Calculated properties

At the DFT (PBEsol) level, the (010) face of α-osmium tetraphosphide (4.7 Å thick) shows a CBM depth below vacuum of 5.0 eV.